First-principles data

Calculations on a surface Hf atom (bonded to 6 O; 0.8 Å below the adsorbate-free surface's top heavy atom) beside intact adsorbed Si2H6 on pristine (001) facet of m-HfO₂ (adsorbed at a surface density of 0.95 × 10¹⁴ per cm²) with r2SCAN+rVV10 (remark: the surface is metastable, as it has a lower form; at best metastable, as a reacted form is lower; a bond of the surface opens) yield a shortest Hf–O bond length of 2.04 angstrom and a max. Hf-O bond distance of 2.22 angstrom.